When Ti$_{4}$MoN$_{5}$ [I4/mmm] is calculated with PBEsol, the C$_{33}$ is 666.2 GPa, the C$_{44}$ is 119.0 GPa, the ν$_{H}$ is 0.272, the longitudinal sound velocity v$_{l}$ (polycrystalline) is 9.242 km/s, the polycrystalline transverse sound velocity is 5.173 km/s and the Θ$_{D}$ (elastic) is 812.1 K. We ran r2SCAN on Mg$_{2}$CaBN$_{3}$ [I4/mmm] and found that its C$_{33}$ is 172.6 GPa, its C$_{44}$ is 29.43 GPa, its ν$_{H}$ is 0.318, its longitudinal sound velocity v$_{l}$ (polycrystalline) is 7.747 km/s, its polycrystalline transverse sound velocity is 4.004 km/s and its Θ$_{D}$ (elastic) is 580.5 K. We ran PBEsol on CoLaMg$_{2}$Ba [P4/mmm] and found that its C$_{33}$ is 108.3 GPa, its C$_{44}$ is 23.18 GPa, its ν$_{H}$ is 0.250, its longitudinal sound velocity v$_{l}$ (polycrystalline) is 3.814 km/s, its polycrystalline transverse sound velocity is 2.202 km/s and its Θ$_{D}$ (elastic) is 241.3 K. We ran r2SCAN on Ga$_{4}$ZnPd$_{3}$Sr$_{2}$ [P$\bar{4}$m2] (constrained to the Sr$_{2}$Au$_{3}$ZnGa$_{4}$ lattice) and found that its C$_{33}$ is 81.65 GPa, its C$_{44}$ is 22.41 GPa, its ν$_{H}$ is 0.362, its longitudinal sound velocity v$_{l}$ (polycrystalline) is 3.618 km/s, its polycrystalline transverse sound velocity is 1.681 km/s and its Θ$_{D}$ (elastic) is 204.1 K.